Calculated properties

## 4-formula-unit SrTiO₃ perovskite supercell with 1 Y substituted for Ti and 1 F for O, lowest-energy configuration found, zero stress, space group P1
r²SCAN+rVV10 results
remark: not checked against measurements
average bond length at the Sr sites: 2.707 Å
shortest Sr bond length: 2.492 Å
ECN of Sr: 9.5
maximum atomic displacement of Sr relative to its ideal position: 0.24 Å
average bond length at the Ti sites: 1.929 Å
shortest Ti bond length: 1.816 Å

## bare Ir(111), reaction SiH2Cl* → SiH2* + Cl* (further dissociation; following SiH2Cl2 → SiH2Cl* + Cl*; the grafted Si is bonded to two Ir of the surface), 1.02 nm² cell
rev-vdW-DF2//r²SCAN+rVV10 results
remark: not checked against measurements; a ligand had already left the adsorbed group, unlike in the equation; the starting fragment isn't quite the equation's
forward activation energy: 0.18 eV
barrier for the reverse reaction: 0.13 eV